Computed values

Q: What does transition-state theory on r2SCAN+rVV10 (no better than guessing on published processes) give for the initial uptake of tetrakis(tert-butoxo)hafnium with no inhibitor on bare Cu(111) versus amorphous InGaZnO4 with 6.9 OH per nm² (precursor at 10 Pa) (remark: this method missed its lab check on sticking probabilities; first steps on ideal surfaces, not a film's selectivity; one patch of a glass that a learned potential made; the limits are for a further step that takes 1 s or no time; the slab has a lower form; this approach missed its lab check on selectivity; uptake on InGaZnO4 may be too high)?
A: The lower limit of log10 r<sub>uptake</sub>(Cu(111)) − log10 r<sub>uptake</sub>(InGaZnO<sub>4</sub>) at 350 °C is -3.9 and the upper limit of log10(R_Cu(111)/R_InGaZnO<sub>4</sub>) for uptake at 350 °C is -0.2.